First-principles data

Q: What does ωB97X-D3(BJ) give for an intermediate of the gas-phase ligand exchange TaH3Cp2 + AlH3 → TaH4Cp + AlH2Cp (singlet, with both the old and the new bonds)?
A: The r_Al–C (bond formed during the reaction) is 2.24 Å and the Mayer bond order of the Al–C bond formed in the reaction is 1.76.